hybrid DFT (HSE06) gives NiAs-type IrSb (remark: doubtful: it includes the strain energy of another functional's geometry) an E_form of -0.37 eV per atom.

MACE-MPA-0 (machine-learned potential) gives BaPbSe2 (space group P63/mmc) an E_form of -1.27 eV per atom.